DFT results

vacancy on a threefold site in 6 nm of HfO2 with a 3.3 nm SiO2 underlayer
functional: VASP (HSE06 single points, Freysoldt)
binding energy: 0.000 eV
memory window: 4.73 V
log10 of the retention time in s: 7.85
log10 of the erase time in s: 0.333